Simulation summary

Q: What does harmonic transition-state theory on rev-vdW-DF2 give for the transfer of one chlorine atom from adsorbed Mo(NH)Cl to the Mo/N-terminated β-Mo₂N(001) surface to leave adsorbed Mo(NH) (remark: this method missed its lab check on barriers; the program warned about an electronic state)?
A: The log10 of the backward rate constant in s⁻¹ (300 °C, per site at unit coverages) is 10.8.

Q: What does harmonic transition-state theory on rev-vdW-DF2 give for the reaction hfac* + CH3CH2OH* → Hhfac* + CH3CH2O* on Rh(111) (Hhfac: hexafluoroacetylacetone (enol), hfac: hexafluoroacetylacetonate) (remark: this method missed its lab check on barriers)?
A: The log10 of the backward rate constant in s⁻¹ (300 °C, per site at unit coverages) is 10.5.

Task: estimate the harmonic transition-state theory on r2SCAN+rVV10//rev-vdW-DF2 result for the reaction Si2H6* → 2 SiH3* on Si-terminated C54-TiSi2(111) precovered with 4.4 CH3CH(CH3)O per nm² (surface cell area 1.36 nm²) (remark: the same calculation in rev-vdW-DF2 missed its lab check on clean surfaces' barriers; the surface itself rearranges; an adsorbed state may be short-lived; the layer has a lower arrangement that the search missed; counts from the reactant's rearranged layer; the top may be too high, as its layer is in a higher form than the reactant's; the search may have missed a lower arrangement of the layer; only an estimate, as no saddle converged).
Answer: log10 of the backward rate constant in s⁻¹ (300 °C, per site at unit coverages) 8.7

Task: estimate the harmonic transition-state theory on rev-vdW-DF2 result for the decomposition of adsorbed HCl to Cl and H adatoms on Si-terminated tetragonal-phase MoSi₂(112) already carrying 14.5 O adatoms per square nanometer (surface cell area 1.24 nm²) (remark: this method missed its lab check on clean surfaces' barriers; the surface itself rearranges; the layer rearranges into a higher form than its reference, and a lower one may exist; the layer has a lower arrangement that the search missed; may include a further rebuilding of the surface).
Answer: log10 of the backward rate constant in s⁻¹ (300 °C, per site at unit coverages) -3.2

Q: What does harmonic transition-state theory on r2SCAN+rVV10//rev-vdW-DF2 give for the reaction RuCl4* + AlH3* → AlH3Cl* + RuCl3* on Al-terminated RuAl(100) (remark: the same calculation in rev-vdW-DF2 missed its lab check on barriers; a bond is so stretched that an adsorbate may be little more than its pieces)?
A: The log10 of the backward rate constant in s⁻¹ (300 °C, per site at unit coverages) is 2.3.

Q: What does harmonic transition-state theory on RPBE//rev-vdW-DF2 give for the reaction Ru(CH2CHCHCH2)(PhEt)* → Ru(cyclo[C(CH2CH2)CHCHCHCHCH])(CH2CHCHCH2)* + H* on Ru(10-15) (PhEt: ethylbenzene) (remark: a bond is so stretched that an adsorbate may be little more than its pieces; DFT didn't follow the whole path; further bonds break past the saddle)?
A: The log10 of the backward rate constant in s⁻¹ (300 °C, per site at unit coverages) is -6.0.

Q: What does harmonic transition-state theory on optB88-vdW//rev-vdW-DF2 give for the reaction HCl* + O* → OH* + Cl* on Co/Si-terminated CoSi2(110) (remark: the same calculation in rev-vdW-DF2 missed its lab check on barriers)?
A: The log10 of the backward rate constant in s⁻¹ (300 °C, per site at unit coverages) is 10.6.

Q: What does harmonic transition-state theory on r2SCAN+rVV10//rev-vdW-DF2 give for cyclo[CH(SiH)CHCHCHCH]* → cyclo[CH(Si)CHCHCHCH]* + H* on the Sc/Si-terminated ScSi(010) surface (axes c < a < b) (remark: the same calculation in rev-vdW-DF2 missed its lab check on barriers)?
A: The log10 of the backward rate constant in s⁻¹ (300 °C, per site at unit coverages) is 7.6.

Q: What does harmonic transition-state theory on RPBE//rev-vdW-DF2 give for the reaction SiF(CH3)3* → Si(CH3)3* + F* on Ir(111)?
A: The log10 of the backward rate constant in s⁻¹ (300 °C, per site at unit coverages) is 7.8 and the log10 of the reaction probability per collision from the gas (300 °C) is -21.0.

Q: What does harmonic transition-state theory on RPBE//rev-vdW-DF2 give for *Mo(CH₃)Cl₃ + *H → *MoCl₃ + *CH₄ on Mo(110) (remark: probably too high; only an estimate, as no saddle converged; further bonds break past the saddle)?
A: The log10 of the backward rate constant in s⁻¹ (300 °C, per site at unit coverages) is 3.4.

Task: estimate the harmonic transition-state theory on RPBE//rev-vdW-DF2 result for the reaction Al(CH3)3Cl* + ScCl2* → Al(CH3)2Cl* + Sc(CH3)Cl2* on Al/Sc-terminated Al3Sc(111) (remark: the saddle is only one stage's, and another may be higher; DFT didn't follow the whole path).
Answer: log10 of the backward rate constant in s⁻¹ (300 °C, per site at unit coverages) 6.6

Q: What does harmonic transition-state theory on rev-vdW-DF2 give for the breakup of surface-bound SiCl₃OC(CH₃)(CHC(CH₃)(O)) into surface-bound acac and SiCl₃ fragments on the IrSi(011) slab terminated by silicon (bulk cell edges b < a < c) (acac: acetylacetonate) (remark: this method missed its lab check on barriers)?
A: The log10 of the backward rate constant in s⁻¹ (300 °C, per site at unit coverages) is -7.7 and the log10 of the reaction probability per collision from the gas (300 °C) is -1.7.